Crystal, Space group, System, Method, Remark, Result
hydroxyl-terminated α-Al2O3(0001) (15.3 μ-OH/nm²), -, "band of the bend of OH bonded to two Al and Hf (mixed with the bend of OH bonded to two Al; the highest in wavenumber of 3 such; one mode per cell) at the reacting site after the step O-H* + O-HfCl3* → (O)2HfCl2* + HCl (earlier: HfCl4 binds at O-H and loses Cl as HCl), 1.4 nm² cell", r2SCAN+rVV10, such values missed their lab check in r2SCAN+rVV10; the product may have lower forms, harmonic frequency ω 920 cm-1
isolated neutral N–Nb diatomic system, -, "lowest electronic state found, the interaction energy over the bare nuclei's repulsion", scalar-relativistic r2SCAN, not checked against measurements, Coulomb screening function at an internuclear distance of 0.15 Å 0.344; Coulomb screening function at an internuclear distance of 0.2 Å 0.269; Coulomb screening function at an internuclear distance of 0.25 Å 0.216; Coulomb screening function at an internuclear distance of 0.3 Å 0.170; Coulomb screening function at an internuclear distance of 0.35 Å 0.135; Coulomb screening function at an internuclear distance of 0.4 Å 0.109
amorphous Ga-Zn-O with Ga:Zn = 5:1, -, "O atom (bonded to 3 Ga; 2.93 Å from the defect) at an O vacancy (charge 0; the missing O was bonded to 2 Ga and 1 Zn; nearest metals Ga at 1.6 Å, Ga at 1.8 Å, Zn at 2.5 Å, Ga at 3.0 Å and Ga at 3.3 Å)", LAK on r2SCAN geometries, such values missed their lab check; a learned potential made the glass, ¹⁷O C_Q 5.85 MHz
gaseous InF(NH2)⁺, -, "singlet, cation of: amidofluoroindium", ωB97X-D3(BJ), -, zero-point vibrational energy 0.738 eV; lowest harmonic vibrational frequency 147 cm-1; highest normal-mode frequency (harmonic) 3617 cm-1
gaseous WBr6, -, name: tungsten hexabromide, binary-encounter-Bethe (BEB) theory on Hartree-Fock orbitals with an ωB97M-V threshold, not checked against measurements; Hartree-Fock's electronic state may differ from DFT's, total ionization cross section at an incident electron energy of 12 eV 1.32 Å²; total ionization cross section at an incident electron energy of 15 eV 5.21 Å²; total ionization cross section at an incident electron energy of 20 eV 12.4 Å²; total ionization cross section at an incident electron energy of 30 eV 20.7 Å²; total ionization cross section at an incident electron energy of 50 eV 26.6 Å²; total ionization cross section at an incident electron energy of 70 eV 27.0 Å²
"rupture of the Si–N bond of Si(OH)3-NHSiH3 (a model cluster for silicon nitride) by a water molecule with the aid of ethane-1,2-diamine in aqueous solution", -, "3 further explicit waters, etchant at 1 mol/L, an alternative to the lowest path found, associative path", PBE0-D3(BJ)/SMD//B3LYP-D4, this method missed its lab check; ωB97M-V's Si-N barriers are far below those from measured etch rates, "overall free-energy barrier ΔG‡ (25 °C, largest climb from the reactants or any earlier minimum) 68.7 kJ/mol"
Ir(100) with one Ir atom 3.8 Å below the surface replaced by Si, -, -, rev-vdW-DF2, "the real surface reconstructs, unlike this one", height h of Si above the top atoms of the bare surface -3.81 angstrom; deviation of the silicon atom from the regular lattice position 0.04 angstrom; distance from the silicon atom to its nearest iridium neighbor 2.68 angstrom; Bader effective charge of Si 0.86 e; maximum displacement of the host atoms 0.03 angstrom
β-Si3N4(0001) surface with 6.0 NH2/nm² and 6.0 NH/nm², -, "reaction N-SiCl3* + NH3 → N-SiCl2(NH2)* + HCl (co-reactant's ligand exchange; following N-H* + SiCl4 → N-SiCl3* + HCl; the grafted Si is bonded to one NH of the surface), 1.50 nm² cell", transition-state theory on r2SCAN+rVV10, this method missed its lab check on barriers; the products lie above the transition state, "log10(rate/s⁻¹) per free site from the gas at 1 Torr, 100 °C -0.7; log10(rate/s⁻¹) per free site from the gas at 1 Torr, 200 °C -0.3; log10(rate/s⁻¹) per free site from the gas at 1 Torr, 300 °C 0.0; log10(rate/s⁻¹) per free site from the gas at 1 Torr, 400 °C 0.2; common logarithm of the rate constant in s⁻¹ for the adsorbed reactant to cross the barrier at 100 °C 7.9; common logarithm of the rate constant in s⁻¹ for the adsorbed reactant to cross the barrier at 200 °C 9.0"
InGaZnO4 (amorphous), -, "In atom (neighbours O at 2.13, 2.13, 2.21, 2.21 and 2.26 Å; nearest metal Zn at 3.11 Å; 4.39 Å from the defect) at an O vacancy holding two H (charge +1; as H2; the missing O was bonded to 2 In and 1 Ga; nearest metals In at 2.1 Å, Ga at 2.3 Å, In at 3.0 Å, Ga at 3.7 Å and Ga at 3.8 Å)", DFT-r2SCAN, not checked against measurements; a learned potential made the glass; it may ionize in a larger cell; this method's Ga and In couplings were 30 to 70% too small in two measured radicals; the isotropic part lacks core polarization; this form is never the stable one in HSE06, a_iso(¹¹⁵In) 135 MHz; principal value of A(¹¹⁵In) with the smallest magnitude 135 MHz; principal ¹¹⁵In hyperfine coupling constant of intermediate magnitude 135 MHz; largest-magnitude eigenvalue of the In-115 hyperfine matrix 136 MHz
clean Mo(110) surface, -, "Mo(CO)6 adsorbed on a full inhibitor layer of benzenethiol (bound by PhSH → C6H5* + S* + ½ H2; 2.0 per nm²), less one molecule per cell,, 1.54 nm² cell", rev-vdW-DF2//r2SCAN+rVV10, not checked against measurements; the adsorbed molecule has taken so much charge that it has all but reacted, molecular adsorption energy (negative if bound) -4.52 eV
amorphous SiO2 with 4.1×10¹⁴ OH/cm², -, "reaction O-[C3H9Si]* + Hf(NO3)4 → O-Hf(NO3)3* + [C3H9Si]NO3 at a full inhibitor layer of (dimethylamino)trimethylsilane (bound by SiMe3(NMe2) + H* → SiC3H9* + C2H7N; 2.8 per nm²), 1.45 nm² cell, gas at 10 Pa", transition-state theory on ωB97M-V//r2SCAN+rVV10, not checked against measurements; one patch of a glass that a learned potential made; the slab has a lower form; with estimated vibrations, "Arrhenius activation energy E_a with the adsorbed state as initial state, T = 250 °C 1.77 eV; log10 k_fwd (k_fwd in s⁻¹, adsorbed reactant) at 250 °C -5.5; log10 of the backward rate constant (s⁻¹) at 250 °C 5.5; log10 of the reactive sticking probability at 250 °C -16.7"
Cu_6 on single-layer MoS2, -, unreacted with the surface, rev-vdW-DF2, the same calculation in r2SCAN+rVV10 missed its lab check, energy of the heaped or upright form less the flat-lying form -0.16 eV
Ta(N(CH3)2)(NH2) adsorbed on N-terminated ε-TaN(10-11), -, -, rev-vdW-DF2, -, Bader charge on the adsorbate (net) -0.22 e; ΔΦ (after minus before adsorption) at one adsorbate per 1.12 nm² -1.07 eV; ω_max of the adsorbate (harmonic) 3424 cm-1
aqueous cleavage of the Si-O bond of Si(CH2NH2)(OH)2-OSiH3 (a cluster model of a low-k film or a silane's monolayer) by water (helped by H3PO4), -, "3 further explicit waters, etchant at 1 mol/L, associative path", ωB97M-V/C-PCM//B3LYP-D4, this method missed its lab check; the change with temperature is unreliable, base-10 logarithm of the per-bond Eyring rate in s⁻¹ at 80 °C and an etchant concentration of 1 mol L⁻¹ 5.0; base-10 logarithm of the per-bond Eyring rate in s⁻¹ at 160 °C and an etchant concentration of 1 mol L⁻¹ 6.2
gas-phase reaction HfCp(NMe2)3 + HF → HfF(NMe2)3 + CpH, -, -, CCSD(T)//PBE0-D3(BJ), not checked against measurements; the barrier from the reactants' complex may be much higher, single-step enthalpy of the transition state relative to separated reactants at 298 K 39.9 kJ/mol
baddeleyite-type hafnia, -, "Au at an interstitial site (Au(i)), net spin 1 μB at charge 0 and 0 μB at charge -1", DD-r2SCAN, one charge is never the lowest (negative U); the host also self-traps holes; such values missed their lab check, "vertical luminescence energy for valence-band hole capture, initial defect charge -1 2.37 eV; vertical photoionisation energy for hole release from charge state 0 5.27 eV"
"Si0.5Ge0.5(100)-(2×1), with one H on each dimer atom", -, "reaction Ge-H* + Ge2H6 → Ge-GeH3* + GeH4, 1.22 nm² cell", r2SCAN+rVV10, one random arrangement of the alloy, length of the new Ge-Ge bond in the product 2.42 Å
[SnF(H2O)5]³⁺ complex in water, -, "octahedral, singlet", B3LYP-D4/C-PCM with 12 explicit outer waters, -, mean bond length ⟨Sn–F⟩ 1.974 angstrom; mean Sn–O(H2O) bond length 2.090 angstrom; number of hydrogen bonds donated to outer-sphere water molecules 10; number of H-bonds accepted from outer-shell waters 0.00
clean Ru(0001) surface, -, "tetrakis(ethylmethylamido)hafnium adsorbed on a full inhibitor layer of acetylacetone (enol) (bound by Hacac → C5H7O2* + ½ H2; 2.5 per nm²), 1.57 nm² cell", transition-state theory on r2SCAN+rVV10, not checked against measurements; with estimated vibrations, Arrhenius activation energy of molecular desorption at 250 °C 1.04 eV; log10(A_des / s⁻¹) for molecular desorption at 250 °C 20.4; common logarithm of k_des in s⁻¹ for the molecularly adsorbed species leaving intact at 150 °C 8.1; common logarithm of k_des in s⁻¹ for the molecularly adsorbed species leaving intact at 250 °C 10.5; common logarithm of k_des in s⁻¹ for the molecularly adsorbed species leaving intact at 350 °C 12.0
gas-phase DI channel e⁻ + (CH2SiH3)2 → 2e⁻ + SiH3CH2CH2SiH2⁺ + H, -, "parent molecule: 1,4-disilabutane", B2GP-PLYP-D3(BJ)//ωB97X-D3(BJ), not checked against measurements, thermochemical threshold E_th(0 K) 10.03 eV
amorphous In-Ga-O with In:Ga = 1:1, -, "O atom (bonded to 2 In and 1 Ga; 3.15 Å from the defect) at an O vacancy holding two H (charge 0; as two H on metals; the missing O was bonded to 2 In and 1 Ga; nearest metals Ga at 1.9 Å, In at 2.1 Å, In at 2.2 Å, Ga at 3.6 Å and In at 3.7 Å)", DFT-r2SCAN, not checked against measurements; a learned potential made the glass; with the core hole its sign may differ, initial-state O 1s core-level binding energy shift relative to the O average in the defect-free film 0.28 eV; initial-state O 1s core-level binding energy shift relative to the same atom in the defect-free structure -0.10 eV
gas-phase reaction Zr(NMe2)3(OH) → Zr(NMe2)3 + OH, -, -, PBE0-D3(BJ), -, length of the Zr-O bond to the dissociating ligand before dissociation 1.956 angstrom; overall Wiberg-Mayer bond order between the leaving ligand and the rest of the complex 0.91; relaxed force constant (1/compliance constant) of the scissile bond 260 N/m; total Bader charge of the departing ligand in the reactant complex -0.71 e; electronic bond dissociation energy without fragment relaxation 546 kJ/mol
LaCl + Cl⁺ dissociation channel of isolated LaCl2⁺, -, -, ωB97M-V//ωB97X-D3(BJ), not checked against measurements; a ground state's spin is unsure; spin-contaminated, fragmentation energy at 0 K 12.31 eV
amorphous In-Ga-Zn oxide (In:Ga:Zn = 2:1:2), -, "Zn atom (neighbours O at 1.88, 1.92, 2.07 and 2.17 Å; nearest metal In at 2.89 Å), defect-free, quenched sample 1", LAK ΔSCF on r2SCAN geometries, not checked against measurements; a learned potential made the glass, core-electron binding energy shift ΔCEBE of Zn 2p from the Zn mean in the defect-free film -0.06 eV
half-Heusler MgNiSb, -, -, RPBE, not checked against measurements, "Drude plasma frequency squared, (ħω_p,D)² 31.2 eV²"
monoclinic (P21/c) Hf0.75Zr0.25O2 with Ga on 6.25% of the cation sites and compensating vacancies on 1.56% of the O sites, -, "stress-free, one quasi-random Hf23Zr7Ga2O63 cell", r2SCAN+rVV10, -, mean static relative permittivity at constant strain 17.8; smallest principal component of the clamped static dielectric tensor 15.0; intermediate principal static dielectric constant at constant strain 18.4; largest principal static dielectric constant at fixed strain 19.9
nickel monoaluminide (NiAl), "Pm-3m, #221", "free-standing 0.72 nm thick (100) film, 5 atomic layers, both faces Al-terminated, with 6.1 F atoms/nm² adsorbed in an ordered layer on the top face, 300 K, current along [010], by projection on atomic spheres", DFT-r2SCAN, -, fraction of the ballistic conductance carried by the adsorbed F atoms 1.0 %; fraction of the ballistic conductance carried by layer 1 from the top (Al) 4.4 %; fraction of the ballistic conductance carried by layer 2 from the top (Ni) 41.5 %; fraction of the ballistic conductance carried by layer 3 from the top (Al) 3.9 %; fraction of the ballistic conductance carried by layer 4 from the top (Ni) 42.6 %; fraction of the ballistic conductance carried by layer 5 from the top (Al) 6.5 %
In2O3 (amorphous), -, "O atom (bonded to 4 In at 2.09 to 2.22 Å), defect-free, quenched sample 4", DFT-r2SCAN, such values missed their lab check; a learned potential made the glass, ¹⁷O C_Q 2.75 MHz; EFG tensor asymmetry 0.62
gas-phase reaction Ti(nBu)Cl3 → TiHCl3 + C4H8, -, C4H8: 1-butene, transition-state theory on r2SCAN-D4//PBE0-D3(BJ), not checked against measurements; the saddle lies below the separated products, base-10 logarithm of the high-pressure limiting rate constant (in s⁻¹) at 200 °C -1.7; base-10 logarithm of the high-pressure limiting rate constant (in s⁻¹) at 300 °C 0.9; base-10 logarithm of the high-pressure limiting rate constant (in s⁻¹) at 400 °C 2.7
the gas-phase dissociation Si(O)H → SiO + H, -, -, r2SCAN-D4//ωB97X-D3(BJ), not checked against measurements, BDE(0 K) 1.19 eV
gas-phase ionizing electron–BCl2(NSi2H6) collision yielding BCl2 + NSi2H6⁺ + 2e (fragment ion rearranged), -, -, PBE0-D3(BJ)//ωB97X-D3(BJ), not checked against measurements, thermochemical threshold E_th(0 K) 11.52 eV
transition state of the gas-phase abstraction Ru(dmbd)(CO)3 + OH → Ru(CH3C(CH2)C(CH2)CH2)(CO)3 + H2O, -, "doublet path; dmbd: 2,3-dimethylbutadiene", ωB97X-D3(BJ), -, bond-breaking C···H distance 1.19 angstrom; Mayer bond order (MBO) of the C–H bond being broken 0.73; distance between the O and H atoms of the bond being made 1.38 angstrom; Mayer bond index for the forming O-H bond 0.32